crystal & space group & method & result \\
\hline
V3GeN & Cmcm & r2SCAN & root-mean-square Fermi velocity 2.67 10⁵ m/s \\
Hf2TiSb & I-42m & r2SCAN & root-mean-square Fermi velocity 1.51 10⁵ m/s \\
TaMoTe & P4/nmm & r2SCAN & root-mean-square Fermi velocity 5.06 10⁵ m/s; mean plasma frequency within the layers in r2SCAN 4.56 eV \\
SrPdP & P-6m2 & r2SCAN & root-mean-square Fermi velocity 6.99 10⁵ m/s; ratio of the middle to the lowest plasma frequency 9.4 \\
NbNi2Si2 & I4/mmm & r2SCAN & root-mean-square Fermi velocity 3.70 10⁵ m/s \\
ZrMoSi & Pnma & r2SCAN & root-mean-square Fermi velocity 3.61 10⁵ m/s \\
Li2BiSb & Fm-3m & r2SCAN & root-mean-square Fermi velocity 15.79 10⁵ m/s \\
LiMnCuGe2 & P4/nmm & r2SCAN & root-mean-square Fermi velocity 4.11 10⁵ m/s \\
MnCu2P2 & P-4m2 & r2SCAN & root-mean-square Fermi velocity 5.68 10⁵ m/s; excess of the majority spin's squared plasma frequency over the minority's 20.7 eV² \\
Zr3Co & Cmcm & r2SCAN & root-mean-square Fermi velocity 1.77 10⁵ m/s \\
BaTi4S8 & R-3m & r2SCAN & root-mean-square Fermi velocity 3.47 10⁵ m/s; ratio of the middle to the lowest plasma frequency 6.6 \\
Mn3GaH & P4mm & r2SCAN & root-mean-square Fermi velocity 2.12 10⁵ m/s; excess of the majority spin's squared plasma frequency over the minority's 0.0 eV² \\